Calculated properties

Formula	Case	Functional	Remark	d(outermost film cations–first electrode plane) [Å]	Intralayer buckling of the electrode's 1st layer [Å]	Q_Bader/A of the electrode's nearer half [e/nm²]	Mean Bader charge on the outermost oxygen atoms of the film [e]	Maximum height of the film's O atoms above its outermost cation plane [Å]
a shorted capacitor of polar (Pca21) Hf0.5Zr0.5O2 (001) between Ti-ended TiN(111) electrodes	8 cation planes thick, ordered alloy, rock-salt TiN strained to fit the film, single domain, polarization counted from cubic fluorite, with Ga in place of all the outermost cations and 1/2 O removed for each outermost cation at its top interface, polarized away from the top interface, at the interface that the polarization points away from	r2SCAN+rVV10	not checked against measurements; an interface reacted; the film became distorted at an interface; the film reconstructed here	2.35	0.15	8.74	-1.33	1.22